First-principles data

compound  symmetry  method  remark  formation energy referenced to the Pm-3m phases of ScAl and CoAl [meV atom⁻¹]
cubic Al₄Co₃Sc  Im-3m, No. 229  r2SCAN  doubtful: the cell and its end members may not have kept one structure  378.3